Computed values

r2SCAN meta-GGA predicts that a self-supporting film (orientation (0001), thickness 0.65 nm) of osmium (space group P6₃/mmc) (conduction along [1-100] at 300 K, 3 atomic planes thick) (remark: not checked against measurements) has a ballistic conductance per unit width of 12.1 G₀/nm, a Sharvin conductance per unit cross section GSh/A of 1.44 ×10¹⁵ S/m², a bulk-normalized ballistic conductance per area of 1.28 and a σ/σ_bulk (same constant τ) of 1.09.